DFT results

Within r2SCAN+U+rVV10, Br8 Hg1 Rb1 V2 [No. 12] is found to have a formation energy per atom of -0.96 eV atom⁻¹. Ag2 F8 Hf1 K1 [No. 2] was studied in DFT-r2SCAN, where its formation energy per atom equals -2.70 eV atom⁻¹. Within r2SCAN+U, Ni1 O6 Se2 [No. 14] is found to have a formation energy per atom of -0.81 eV atom⁻¹. Co5 Mn6 Rh1 [No. 71] was studied in DFT-r2SCAN, where its formation energy per atom equals -0.15 eV atom⁻¹. Within DFT-r2SCAN, Ca1 F1 P1 Ru1 [No. 129] is found to have a formation energy per atom of -2.24 eV atom⁻¹. Within DFT-r2SCAN, Sc4CAs [C2/c] is found to have a formation energy per atom of -0.76 eV atom⁻¹. Co1 P1 Pt5 [No. 123] was studied in DFT-r2SCAN, where its formation energy per atom equals -0.31 eV atom⁻¹. Mg4 Se6 Sn1 [No. 9] was studied in r2SCAN+rVV10, where its formation energy per atom equals -1.09 eV atom⁻¹. Within DFT-r2SCAN, N1 Na1 O2 [No. 44] is found to have a formation energy per atom of -0.93 eV atom⁻¹. As measured, it has a formation enthalpy of -359 kJ/mol (rhombic, 298 K). Within DFT-r2SCAN, B2 Ni1 Ta1 [No. 62] is found to have a formation energy per atom of -0.67 eV atom⁻¹. S2 Sn1 Sr2 Te2 [No. 11] was studied in r2SCAN+rVV10, where its formation energy per atom equals -1.42 eV atom⁻¹. B1 S5 Th6 [No. 12] was studied in DFT-r2SCAN, where its formation energy per atom equals -1.80 eV atom⁻¹. Within DFT-r2SCAN, Cu1 Pd1 Sn2 [No. 11] is found to have a formation energy per atom of -0.18 eV atom⁻¹. Ge1 Mn1 Sc1 [No. 129] was studied in DFT-r2SCAN, where its formation energy per atom equals -0.66 eV atom⁻¹. Ba3Zn9Ga2 [Immm] was studied in DFT-r2SCAN, where its formation energy per atom equals -0.20 eV atom⁻¹. Within DFT-r2SCAN, La4 Rh1 Sn2 [No. 11] is found to have a formation energy per atom of -0.79 eV atom⁻¹. Within DFT-r2SCAN, Au1 Pd1 Zr4 [No. 65] is found to have a formation energy per atom of -0.47 eV atom⁻¹. La2 Si1 [No. 12] was studied in DFT-r2SCAN, where its formation energy per atom equals -0.57 eV atom⁻¹. Within r2SCAN+rVV10, Br1 Cl6 Tc1 Tl2 [No. 1] is found to have a formation energy per atom of -0.99 eV atom⁻¹. Ge4 Hf2 Pd4 Sc1 [No. 71] was studied in DFT-r2SCAN, where its formation energy per atom equals -0.76 eV atom⁻¹. Within DFT-r2SCAN, Pt1 Zn1 Zr2 [No. 38] is found to have a formation energy per atom of -0.71 eV atom⁻¹. SrCa6Mg6 [Immm] was studied in DFT-r2SCAN, where its formation energy per atom equals -0.04 eV atom⁻¹. Cu1 Ga1 Se3 Zr1 [No. 63] was studied in DFT-r2SCAN, where its formation energy per atom equals -0.88 eV atom⁻¹. Within r2SCAN+rVV10, C7H6N2O2S [No. 33] is found to have a formation energy per atom of -0.06 eV atom⁻¹. Within DFT-r2SCAN, SrGdF5 [C2/c] is found to have a formation energy per atom of -4.33 eV atom⁻¹. Al1 V6 W1 [No. 200] was studied in DFT-r2SCAN, where its formation energy per atom equals -0.09 eV atom⁻¹. Within DFT-r2SCAN, Y4CuAg2Zn [R-3m] is found to have a formation energy per atom of -0.30 eV atom⁻¹. Within DFT-r2SCAN, Al2 Ge1 La6 [No. 189] is found to have a formation energy per atom of -0.43 eV atom⁻¹. Au5 Ca6 Zn1 [No. 71] was studied in DFT-r2SCAN, where its formation energy per atom equals -0.71 eV atom⁻¹. Within DFT-r2SCAN, Ag2 Cu1 S4 Si1 [No. 82] is found to have a formation energy per atom of -0.42 eV atom⁻¹. Within r2SCAN+rVV10, C5H10Br2O2 [P21/c] is found to have a formation energy per atom of -0.35 eV atom⁻¹. Within DFT-r2SCAN, BaPdCm2O5 [No. 127] is found to have a formation energy per atom of -2.79 eV atom⁻¹.